First-principles data

Q: What does r2SCAN on r2SCAN+rVV10 geometries give for a free-standing (001) slab of antipolar orthorhombic (Pbca) HfO2 with 6 cation layers (bare surfaces, (hkl) referred to 10.0 × 5.2 × 5.0 Å, 1 Al-for-Hf substitution and 1 H interstitial per 52 Å² cell, dopants in the outermost cation layer) (remark: not checked against measurements)?
A: The solution energy E_sol of Al from corundum and H2O, with release of monoclinic HfO2 is -1.060 eV per Al and the change in the vacuum level difference across the slab relative to the undoped slab (surface closer to the dopants minus surface farther away) is -0.99 eV.

Task: estimate the LDA on r2SCAN+rVV10 geometries result for a free-standing (111) film of 6 cation layers cut from polar orthorhombic (Pca21) ZrO2 (polar axis c, with 1 × (OH⁻ added on the positive face and H⁺ added on the negative face), doped with 2 Al for Zr and 1 O vacancy per 46 Å² cell, dopants in the outermost cation layer at the polarization's positive face) (remark: not checked against measurements; includes a lasting rearrangement of the host).
Answer: E_sol (α-Al2O3 and m-ZrO2 references) 0.526 eV per Al